Computed values

We ran PBEsol+SOC on a (0001) surface slab of Au3Sb2 (~8 Å thick, outermost Au replaced by Ni) and found that its density of states within about 0.2 eV of the Fermi level is 0.713 states/eV per atom.
We ran DFT (PBEsol) on a neutral P vacancy in In4N3P in P3m1, #156 (32-atom supercell) and found that its density of states within about 0.4 eV of the Fermi level is 0.119 states/eV per atom.
We ran DFT (r2SCAN) on NbAg3 in Fm-3m, #225 and found that its bulk modulus is 140 GPa.
We ran WC on LaY5N6 in C2/m, #12 (remark: doubtful: the gap is so narrow that the bands may be crossed or inverted) and found that its calculated band gap is 0.13 eV.
We ran RPA@r2SCAN on KNaMnH6 in F-43m, #216 (remark: doubtful: it includes the strain energy of another functional's geometry) and found that its formation energy is -0.10 eV per atom.
When Ca3PbAg4Bi4 in Cm, #8 is calculated with hybrid DFT (HSE06), the calculated band gap is 0.00 eV.
We ran r2SCAN+SOC on a neutral Rh interstitial in La2Rh4AuAs3 in P-4m2 (30-atom cell) (remark: doubtful: the average over energy may be far from the value at the Fermi level itself, and can even change the other way) and found that its density of states within about 0.4 eV of the Fermi level is 0.530 states/eV per atom.
When Zr5Sc3Si in Fmm2, #42 is calculated with rVV10, the density of states within about 0.4 eV of the Fermi level is 1.295 states/eV per atom.
When neutral Sn on the Pd site in PdCuSn2 in P-3m1, #164 (36-atom supercell) is calculated with hybrid DFT (HSE06), the density of states within about 0.4 eV of the Fermi level is 0.285 states/eV per atom.
When Nb substituting for Ti (next to 1 Pd and 13 Ti) in Ti4Pd in I4/mmm (1 in 20) is calculated with HSE03, the density of states within about 0.4 eV of the Fermi level is 0.880 states/eV per atom.
We ran DFT (r2SCAN) on a substitutional Cu impurity at the Ni site (next to 5 Co, 4 Ni and 3 Pd) in Co4Pd3Ni3 in Cm, #8 (substituted fraction x = 1/9) and found that its substitution energy is 0.11 eV.
We ran DFT (PBEsol) on Zr2FePd (110) in P4/mmm, #123 (9.0 Å thick layer) and found that its density of states within about 0.2 eV of the Fermi level is 0.863 states/eV per atom, its spin polarisation near the Fermi level is -1.19 % and its largest spin moment on one atom is 0.670 μB.
When Hf6AlAs2 in P-62m, #189 is calculated with DFT-LDA (remark: doubtful: it includes the strain energy of another functional's geometry), the formation energy is -0.65 eV per atom.
We ran hybrid DFT (HSE06) on Ir2Rh3Pt2 in P-1, #2 and found that its volume is 14.1 Å³ per atom.
When Ga5NAs4 (100) in Imm2, #44 (5.8 Å thick layer) is calculated with HISS, the calculated band gap is 1.39 eV.
When a substitutional Ag impurity at the Cu site in tetragonal spinel CuCr2O4 (substituted fraction x = 1/4) is calculated with hybrid DFT (HSE06) (remark: doubtful), the net spin moment of the cell is 20 μB and the largest spin moment on one atom is 2.843 μB.
We ran DFT (PBEsol) on LiCaAs (100) in P4/nmm, #129 (10.5 Å thick layer) and found that its electron affinity is 2.06 eV.
When the neutral Ca self-interstitial in CaNiCu4 in P-6m2, #187 (36-atom cell, chemical potentials of the pure elements) is calculated with DFT (PBEsol), the formation energy is 2.52 eV.
We ran DFT (PBEsol) on hexagonal YSi2 (10-11) (15.7 Å thick layer) and found that its surface energy is 0.76 J/m².
We ran DFT (r2SCAN) on a substitutional Cd impurity at the Al site (8-fold site) in HfNi4Al3 in R-3m, #166 (substituted fraction x = 1/12) and found that its lattice constant a is 4.190 Å, its lattice constant c is 20.54 Å, its mean distance from the doped site to its 8 nearest neighbours is 2.654 Å and its change in volume per atom is 1.411 %.
When Mg2Cd3Te5 (100) in Imm2, #44 (4.6 Å thick layer) is calculated with WC, the ionization potential is 5.58 eV.
We ran hybrid DFT (HSE06) on Sn substituting for Al (site 1 of 2) in D022 NbAl3 in I4/mmm (1 in 27) and found that its substitution energy is 1.46 eV.
We ran r2SCAN+rVV10 on Ti substituting for Hf in HfSe in I41md (1 in 18) (remark: doubtful: it includes the strain energy of another functional's geometry) and found that its substitution energy is 0.10 eV.
We ran DFT-LDA on ZnInF6 (11-20) in R-3, #148 (5.3 Å thick layer) and found that its density of states within about 0.2 eV of the Fermi level is 1.175 states/eV per atom.